First-principles data

1. AsOF (P2₁, #4), under biaxial strain of -0.5% in the (010) plane: rev-vdW-DF2 d_max from F to its first coordination shell 1.826 Å, lattice strain perpendicular to the (010) planes 0.278 %
2. SrPbPI (Pmm2, #25), using the SrPbPBr cell parameters: LDA calculated bandgap 0.0 eV
3. CaCr₂S₄ (P2/m, #10), collinear up-up-down state: LDA+U magnetization M 0.3 μB/atom
4. SnHg2F6 (P-62m): r²SCAN V/N 16 Å³ per atom